DFT results

PBEsol gives Nb_Ag at the 1/2⟨110⟩ edge dislocation in cubic metallic silver (space group #225) (b = 1/2⟨110⟩, line direction ⟨112⟩, slip plane (111), defect spacing of 9.9 Å along the line) a dNN(Nb) in the bulk of 2.86 Å and a net charge on the niobium atom from Löwdin population analysis, in the bulk of -0.25 e.